DFT results

compound, functional, remark, work of separation [J/m²]
"cubic ScAs(100)/tetragonal Sr₂TiO₄(001) interface, lattice match 2", r2SCAN+rVV10, this method failed a lab check: work of separation, 0.785